nickeline (nickel arsenide), +2% biaxial strain in the (0001) plane by r2SCAN -> bulk resistivity at room temperature 16.9 micro-ohm cm; vs experiment: unstrained NiAs (niccolite, P63/mmc): resistivity = 200 μΩ cm (natural mineral sample)
titanium tin carbide MAX phase in P6_3/mmc by r2SCAN -> bulk resistivity at room temperature 14.1 micro-ohm cm